| crystal | space group | theory | computed band-gap energy [eV] |
|---|---|---|---|
| Cu4P3S4 | No. 2 | LAK | 1.46 |